{"formula": "hydroxylated α-cristobalite SiO2(101) (single silanols, 4.9 OH/nm²)", "case": "band of the symmetric N-C stretch of CH3 bonded to N (the lower in wavenumber of 2 such; one mode per cell) at the reacting site after the step Hf-O-H* + SiH(NMe2)3 → Hf-O-SiH(NMe2)2* + HNMe2 (earlier: HfCl4 binds at O-H and loses Cl as HCl, then H2O replaces the grafted group's Cl with OH, releasing HCl (three times)), 1.6 nm² surface cell", "xc": "PBEsol", "remark": "not checked against measurements; the product may have lower forms; rough, from few k-points", "IR intensity per cell summed over both in-plane directions [km/mol]": 73}
{"formula": "hydrogen-terminated germanium (111) with one Ge-H bond per top-layer atom", "case": "etch step (*Ge)GeH2Cl → *GeCl + GeH2(g) (GeH2 leaving), cell area 1.25 nm²", "xc": "r2SCAN+rVV10", "remark": "this method missed its lab check on barriers; the products lie above the transition state; the saddle covers only part of the step", "reaction barrier height [eV]": 1.65, "overall energy barrier (largest increase from any state to a subsequent one, including desorption) [eV]": 2.29}
{"formula": "Sr/Zr co-doped BaTiO3 perovskite (1 Sr replacing Ba and 1 Zr replacing Ti per 8 f.u.)", "case": "single quasirandom supercell, fully relaxed at zero pressure, R3m phase, pseudocubic lattice parameters a ≤ b ≤ c", "xc": "PBEsol", "remark": "not checked against measurements; includes local shifts around the defects", "mean Ti polar displacement ⟨ua⟩ [angstrom]": 0.103, "site-averaged Ti polar displacement δb [angstrom]": 0.103, "site-averaged Ti polar displacement δc [angstrom]": 0.103}
{"formula": "the reaction Co(acac)2* → Co(acac)* + acac* on Si-terminated CoSi2(111) precovered with 8.1 H per nm²", "case": "1.49 nm² cell, acac: acetylacetonate", "xc": "harmonic transition-state theory on r2SCAN+rVV10//rev-vdW-DF2", "remark": "the same calculation in rev-vdW-DF2 missed its lab check on clean surfaces' barriers; the layer has a lower arrangement that the search missed; DFT didn't follow the whole path; may be too fast, as any rise to the separated fragments isn't counted; may be bound too weakly, as this method favours another spin", "log10 kf(200 °C) in s⁻¹": 9.0, "log10 kf(300 °C) in s⁻¹": 10.0, "log10 kf(400 °C) in s⁻¹": 10.6, "log10 of the reactive sticking coefficient at 300 °C, neglecting site blocking by the layer": 0.0}